[r2SCAN ΔSCF on HSE06 geometries] La-doped HfO2/SiO2 on Si(001), Hf atom (bonded to 6 O at 2.03 to 2.11 Å; 5.3 Å into the amorphous HfO2 from the SiO2/HfO2 interface nearest the channel's lower face) in a stack (remark: atoms' shifts narrowly missed their lab check; one small model of the interface; a final state kept from drawing electrons into an empty level; the frozen core made Hf's shifts 21% too large in test molecules): core-level shift (CLS) of Hf 4f from its mean binding energy at interior sites of the amorphous HfO2 = -0.33 eV
[LAK on r2SCAN geometries] amorphous In-Zn oxide (In:Zn = 2:1), O atom (bonded to 2 In and 2 Zn; 3.02 Å from the defect) at two interstitial H from a split H2 (charge 0; as one H on metal and a hydroxyl; the metals nearest to either H are Zn at 1.6 Å, Zn at 2.4 Å, In at 2.5 Å, Zn at 2.6 Å and In at 2.7 Å) (remark: such values missed their lab check; a learned potential made the glass): C_Q(¹⁷O) = -2.01 MHz
[r2SCAN on r2SCAN+rVV10 geometries] α-cristobalite SiO2(101) surface with 4.9 single silanol groups per nm², C atom (bonded to 3 H and C; one of 6 alike) of intact adsorbed Ga(iPr)3, surface coverage 0.61 nm⁻²: Bader atomic charge q(C) in the electronic ground state = 0.12 e, Bader charge on C in the core-hole state, including the charge of the hole = -1.07 e, screening electrons gained by the adsorbate with the core hole (Bader count, which overstates charge transfer) = 0.05, spread of the C 1s initial-state shifts across like atoms (highest minus lowest) = 0.58 eV
[HSE06 hybrid DFT] bromellite (beryllia), F diffusing interstitially, path: the lowest for long-range travel, charge +1 (remark: a rival form or path lies close; not checked against measurements): lowest principal value of the migration dipole tensor, P_saddle − ⟨P_ground⟩ with the ground state averaged over its orientations (positive when it dilates the lattice) = -9.1 eV, second-largest eigenvalue of the migration dipole tensor P_sad − ⟨Pgs⟩, ground state averaged over its orientations, positive sign for dilation = 1.3 eV, highest principal value of the activation elastic dipole tensor (saddle point minus orientation-averaged ground state, positive for expansion) = 6.1 eV
[HSE06 on r2SCAN geometries] amorphous oxide with a metal composition of In:Ga:Zn = 2:1:2, H atom (of a hydroxyl; nearest O at 0.971 and 2.26 Å; its O has Ga at 2.10 Å (which has 5 O), Zn at 2.14 Å (5 O), In at 2.19 Å (6 O)) at interstitial H (charge -1; as a hydroxyl; nearest metals Ga at 2.3 Å, Ga at 2.5 Å, Ga at 2.6 Å, Zn at 2.6 Å and In at 2.6 Å) (remark: such values missed their lab check, which had only other elements; a learned potential made the glass; metals trap two of the electrons, and in HSE06 such forms are almost never as stable as charge +1; includes a lasting rearrangement of the glass): ²H quadrupole coupling C_Q (eQV_zz/h) = 0.280 MHz, quadrupole asymmetry parameter η = 0.03
[r2SCAN+rVV10] pristine Cu(111), surface Cu atom (bonded to 9 Cu, and to Sb of the adsorbate; level with the adsorbate-free surface's top heavy atom) beside reacted SbH3 (split into H2Sb (on Cu) and H (on Cu)), surface coverage 1.14 nm⁻² (remark: other products may be lower): minimum Cu–Cu bond length = 2.47 Å, maximum Cu–Cu bond length = 2.61 Å, r(Cu_surf–Sb_ads) = 2.55 Å
[harmonic transition-state theory on optB88-vdW//rev-vdW-DF2] reaction MoO2(acac)2* + O* → MoO2(CH3C(O)CC(CH3)O)(acac)* + OH* on Mo(110) precovered with 9.1 O per nm², 1.75 nm² cell, acac: acetylacetonate (remark: the same calculation in rev-vdW-DF2 missed its lab check on clean surfaces' barriers; may be too fast, as any rise to the separated fragments isn't counted): log10 of the site-normalized forward rate constant in s⁻¹ at unit coverages, 200 °C = -3.4, log10 of the site-normalized forward rate constant in s⁻¹ at unit coverages, 300 °C = -0.5, log10 of the site-normalized forward rate constant in s⁻¹ at unit coverages, 400 °C = 1.5
[HSE06 on r2SCAN geometries] amorphous In-Ga-Zn oxide (In:Ga:Zn = 2:1:3), O atom (bonded to 4 In; 2.70 Å from the defect) at an O vacancy holding two H (charge 0; as two H on metals; the missing O was bonded to 2 In and 2 Zn; nearest metals In at 2.2 Å, In at 2.2 Å, Zn at 2.4 Å, Zn at 3.1 Å and Zn at 3.1 Å) (remark: such values missed their lab check; a learned potential made the glass): C_Q(¹⁷O) = 2.59 MHz
[DD-PBE0 on HSE06 geometries] wurtzite gallium(III) nitride (P63mc), defect pair of a missing Ga atom and a S atom occupying a N lattice site, charge +1, spin 3/2, about C3v symmetry, nucleus: Ga with 4 N at 1.94 to 1.95 Å, 3.49 Å from the atom with the most spin, mean of 3 alike (remark: the ground state is unsure; the isotropic part lacks core polarization): gallium-69 contact hyperfine constant = -2.44 MHz, Ga-69 dipolar hyperfine constant A_dip (A∥ = A_iso + 2A_dip) = 0.20 MHz
[r2SCAN ΔSCF on r2SCAN+rVV10 geometries] pristine Ta(110), surface Ta atom (bonded to 10 Ta, and to 2 F of the adsorbate; level with the adsorbate-free surface's top heavy atom) beside reacted ClF3 (split into Cl (on Ta) and 3 × F (on Ta)), surface coverage 0.81 nm⁻² (remark: its lab check passed, but had no case like this; other products may be lower): binding energy of the Ta 4f7/2 photoemission line (zero at the Fermi level, calibrated using one measured line) = 22.43 eV, ΔBE(Ta 4f7/2) vs. the substrate peak = 0.86 eV, Ta 4f7/2 BE shift from the substrate line (initial-state part only) = 0.98 eV, core-hole screening contribution to the Ta 4f7/2 BE shift relative to the substrate signal = -0.12 eV
[PBEsol on r2SCAN geometries] an extra V atom in amorphous Ti38B25N37, relaxed from the largest voids, mean over sites (remark: not checked against measurements; a learned potential made the glass; the glass settled further at some sites): solution energy with respect to elemental bulk V = -0.99 eV
[LAK ΔSCF on r2SCAN geometries] amorphous Ga-Zn oxide (Ga:Zn = 1:2), O atom (neighbours Zn at 1.87 Å (which has 3 O), Zn at 2.01 Å (4 O), Zn at 2.03 Å (3 O), Zn at 2.03 Å (5 O); 2.61 Å from the defect) at an O vacancy holding one H (charge +1; as H on metal; the missing O was bonded to 4 Zn; nearest metals Zn at 1.7 Å, Zn at 1.9 Å, Zn at 2.1 Å, Zn at 2.4 Å and Zn at 3.4 Å) (remark: not checked against measurements; a learned potential made the glass; without the cell's charged background, about 0.2 eV higher per unit of positive charge): O 1s XPS binding energy shift vs. the mean over O atoms in the defect-free film = 0.40 eV
[r2SCAN meta-GGA] an extra Zn atom in amorphous GeO2, charge 0, mean over cells' lowest sites (remark: not checked against measurements; a learned potential made the glass): solution energy with respect to elemental bulk Zn = -0.47 eV, E_sol (ref. free Zn atom) = -1.95 eV
[HSE06 ΔSCF] (0001) GaN capped with Al2SiO5, N atom (bonded to 1 Si at 1.79 Å and 3 Ga at 1.98 to 2.03 Å; bonded to the added Si; 1.5 Å into the GaN from the interface at the Ga face (0001) of GaN) at a Ga dangling bond (backed by three N) with Si in place of the Ga (charge +1; spin moment 1 μB; 1.0 Å into the GaN from the interface at the Ga face (0001) of GaN) in a stack (remark: atoms' shifts narrowly missed their lab check; one small model of the interface; the mean of any spin-split line): N 1s CLS vs. the mean BE in the defect-free GaN interior = 1.15 eV
[rev-vdW-DF2] subsurface interstitial N under the Co/Si-terminated CoSi(100) surface, the most weakly bound atom of an adsorbed layer of 5.1 N atoms/nm² (4 per cell), with the others left on the surface, most stable site 2.15 to 4.3 Å deep: lowest of the three vibrational frequencies of N (host atoms fixed) = 439 1/cm, N vibrational frequency (second highest of three modes, frozen lattice) = 629 1/cm, highest of the three vibrational frequencies of N (host atoms fixed) = 844 1/cm
[HSE06 ΔSCF on r2SCAN geometries] amorphous oxide with a metal composition of In:Ga:Zn = 10:1:1, O atom (neighbours Zn at 1.86 Å (which has 4 O), In at 2.08 Å (6 O), In at 2.14 Å (4 O); 2.7 Å from the defect) at an O vacancy (charge 0; the missing O was bonded to 2 In, 1 Ga and 1 Zn; nearest metals In at 1.4 Å, Ga at 1.7 Å, In at 2.5 Å, Zn at 2.6 Å and In at 3.5 Å) (remark: not checked against measurements; a learned potential made the glass): O 1s XPS binding energy shift vs. the mean over O atoms in the defect-free film = -0.51 eV
[RPBE] body-centered cubic tungsten, Mn–vacancy pair moving on the W sublattice, path: the lowest for long-range travel: activation barrier for hopping = 1.61 eV
[HISS] beta-gallium(III) oxide, K atom occupying a Ga lattice site, 6-fold O-coordinated Ga site, mean distance 2.00 Å, total magnetic moment 0 μB for q = 0 and 1 μB for q = -1 (remark: a lower electronic state was found; one charge is never the lowest (negative U); one vibration describes it poorly; from an extrapolated curve; such values missed their lab check): Huang–Rhys factor in charge state -1, starting from the geometry of charge state 0 = 130
[r2SCAN on HSE06 geometries] rock-salt magnesia, defect pair of a N atom occupying an O lattice site and a Li atom occupying a Mg lattice site, charge +1, spin 1/2, about C1 symmetry, nucleus: O with 6 Mg at 2.09 to 2.14 Å, 2.79 Å from the atom with the most spin (remark: this charge is never the stable one; in a test radical the isotropic part was over 25% off the all-electron value): isotropic part of the ¹⁷O hyperfine tensor = -1.77 MHz, electron–nuclear dipolar coupling constant T for ¹⁷O (A∥ = A_iso + 2T) = -2.84 MHz
[r2SCAN meta-GGA] intermetallic Pd2Al3 (01-12) (P-3m1), D513 structure, 16.9 Å slab, relaxed in the 1×1 cell, cut between atomic planes 1.93 Å apart, with Pd and Al outermost on both sides, for the outermost Al atom (remark: the indices depend on the axes' setting, which may be turned 180° about c from the usual one): outward displacement from the ideal bulk position = 0.14 Å, in-plane displacement from the bulk position = 0.06 Å, Bader charge = 1.48 e, shortest aluminum-palladium distance = 2.562 Å
[PBEsol ΔSCF on r2SCAN+rVV10 geometries] bare TiN (100) substrate, surface Ti atom (bonded to 5 N, and to Cl of the adsorbate; 0.1 Å below the adsorbate-free surface's top heavy atom; one of 2 alike) beside reacted SiMe2Cl2 (split into C2H6ClSi (on Ti) and Cl (on Ti)), surface coverage 0.86 nm⁻² (remark: its lab check passed, but had no case like this; other products may be lower): ΔBE(Ti 2p3/2) vs. the substrate peak = 0.19 eV
[optB86b-vdW] bilayer of H-MoSeTe (Se-Mo-Te from the bottom) on H-MoSeTe (Te-Mo-Se from the bottom) midway between AbA BaB and AbA CbC stacking, stacking written from the bottom layer up, anion sites capitalized (remark: not checked against measurements; sensitive to the choice of valence shells): total energy relative to the AbA BaB configuration = 20.39 meV per unit cell, vdW gap d_vdW (atomic plane to atomic plane) = 3.231 Å
[r2SCAN ΔSCF on r2SCAN+rVV10 geometries] pristine C54 TiSi2(001), surface Ti atom (bonded to H and 8 Si, and to C and Zn of the adsorbate; 0.1 Å above the adsorbate-free surface's top heavy atom; one of 2 alike) beside intact adsorbed ZnMe2, surface coverage 0.64 nm⁻² (remark: its lab check passed, but had no case like this; the thin slab distorts; the surface is metastable, as it has a lower form; its calibration, in a metal, may not carry over): binding energy of the Ti 2p3/2 photoemission line (zero at the Fermi level, calibrated using one measured line) = 454.09 eV
[ωB97M-V//r2SCAN+rVV10] ScF3(100) (5-fold-coordinated site), reaction Sc(CF3COO)3* → Sc vacancy + Sc(CF3COO)3(g) at a top Sc atom (originally bonded to 5 F), cell area 1.62 nm² (remark: not checked against measurements; a state may be metastable; includes a rearrangement of the surface; the vacancy's form may be peculiar to r2SCAN+rVV10): desorption energy of the volatile etch product = 6.23 eV